Calculated properties

MPB, on r2SCAN with the gap of HSE06 predicts that Li3Lu3Te2O12 (Ia-3d) has a shortest wavelength with anomalous dispersion in a waveguide of 563 nm. MPB, on r2SCAN with the gap of HSE06 gives LuScAl₂O₆ (Pmn2₁) a shortest wavelength with anomalous dispersion in a waveguide of 518 nm. MPB, on r2SCAN with the gap of HSE06 gives c-indium oxide a shortest wavelength with anomalous dispersion in a waveguide of 763 nm. MPB, on r2SCAN with the gap of HSE06 gives SnB₂O₅ (P2₁/c) a shortest wavelength with anomalous dispersion in a waveguide of 624 nm. MPB, on r2SCAN with the gap of HSE06 predicts that SnGe₂O₆ (P4₂/mnm) has a shortest wavelength with anomalous dispersion in a waveguide of 540 nm. MPB, on r2SCAN with the gap of HSE06 gives BaLaLuTiO₆ (Pc) a shortest wavelength with anomalous dispersion in a waveguide of 597 nm. MPB, on r2SCAN with the gap of HSE06 gives AcAlO3 (Pm-3m) a shortest wavelength with anomalous dispersion in a waveguide of 480 nm. MPB, on r2SCAN with the gap of HSE06 gives thorium silicate (I4₁/a) a shortest wavelength with anomalous dispersion in a waveguide of 520 nm. MPB, on r2SCAN with the gap of HSE06 gives B₂₂P₃Se₄ (P-3m1) a shortest wavelength with anomalous dispersion in a waveguide of 511 nm. MPB, on r2SCAN with the gap of HSE06 predicts that MgCdS₂ (R3m) has a shortest wavelength with anomalous dispersion in a waveguide of 741 nm. MPB, on r2SCAN with the gap of HSE06 predicts that zinc-blende InP (F-43m) has a shortest wavelength with anomalous dispersion in a waveguide of 943 nm. MPB, on r2SCAN+rVV10 with the gap of HSE06 predicts that CuSi₂N₃ (Cmc2₁) has a shortest wavelength with anomalous dispersion in a waveguide of 558 nm. MPB, on r2SCAN with the gap of HSE06 gives ZrS2 (P-3m1) (gap: HSE06) (remark: the shortest wavelength that was tried) a shortest wavelength with anomalous dispersion in a waveguide of 1000 nm. MPB, on r2SCAN with the gap of HSE06 predicts that Ga₂SnGeO₇ (P-1) has a shortest wavelength with anomalous dispersion in a waveguide of 571 nm. MPB, on r2SCAN with the gap of HSE06 gives β-NaFeO2-type magnesium silicon nitride a shortest wavelength with anomalous dispersion in a waveguide of 555 nm. MPB, on r2SCAN with the gap of HSE06 gives Lu3Mg2GaTi2O12 (I41/acd) a shortest wavelength with anomalous dispersion in a waveguide of 577 nm. MPB, on r2SCAN with the gap of HSE06 predicts that Li₂Mg₂S₃ (Imm2) has a shortest wavelength with anomalous dispersion in a waveguide of 701 nm. MPB, on r2SCAN with the gap of HSE06 predicts that Ca₂Hf₂TiSn₃O₁₄ (Cc) has a shortest wavelength with anomalous dispersion in a waveguide of 599 nm. MPB, on r2SCAN with the gap of HSE06 gives In₃AlS₆ (R3) a shortest wavelength with anomalous dispersion in a waveguide of 766 nm. MPB, on r2SCAN with the gap of HSE06 predicts that BeSi₃B₂₁P₃ (Pm) (remark: the shortest wavelength that was tried) has a shortest wavelength with anomalous dispersion in a waveguide of 704 nm. MPB, on r2SCAN with the gap of HSE06 predicts that SrCa₃Cl₈ (Pm-3m) has a shortest wavelength with anomalous dispersion in a waveguide of 671 nm. MPB, on r2SCAN with the gap of HSE06 gives Sn₃Ge₅Si₂O₂₀ (P2) a shortest wavelength with anomalous dispersion in a waveguide of 545 nm. MPB, on r2SCAN with the gap of HSE06 gives SiBS₃ (Cmc2₁) a shortest wavelength with anomalous dispersion in a waveguide of 722 nm. MPB, on r2SCAN+rVV10 with the gap of HSE06 gives Be₂SiC₂ (Ibca) (remark: the shortest wavelength that was tried) a shortest wavelength with anomalous dispersion in a waveguide of 837 nm. MPB, on r2SCAN with the gap of HSE06 gives MgHfN₂ (I4₁/amd) (remark: the shortest wavelength that was tried) a shortest wavelength with anomalous dispersion in a waveguide of 768 nm. MPB, on r2SCAN with the gap of HSE06 gives BeThO₃ (Pm-3m) a shortest wavelength with anomalous dispersion in a waveguide of 522 nm. MPB, on r2SCAN with the gap of HSE06 predicts that BaLaScTiO₆ (R3) has a shortest wavelength with anomalous dispersion in a waveguide of 603 nm. MPB, on r2SCAN with the gap of HSE06 gives AgAlP₂S₆ (Pbca) a shortest wavelength with anomalous dispersion in a waveguide of 670 nm. MPB, on r2SCAN with the gap of HSE06 predicts that Al₂Si₂O₇ (C2/m) has a shortest wavelength with anomalous dispersion in a waveguide of 537 nm. MPB, on r2SCAN+rVV10 with the gap of HSE06 gives Bi2GeTeO8 (P-1) a shortest wavelength with anomalous dispersion in a waveguide of 589 nm. MPB, on r2SCAN with the gap of G0W0 from r2SCAN predicts that calcium silicon nitride (I-42d) (gap: G0W0) has a shortest wavelength with anomalous dispersion in a waveguide of 536 nm. MPB, on r2SCAN+rVV10 with the gap of HSE06 gives CuBe₄N₃ (R-3m) a shortest wavelength with anomalous dispersion in a waveguide of 985 nm.